Within perturbation theory (r2SCAN), NaBiTeSe [F-43m, No. 216] is found to have an electronic contribution to the dielectric constant as entered in AMSET of 10.8.
Na4SrBi2 [R-3m, No. 166] was studied in QSGW, where its calculated band gap equals 1.1 eV.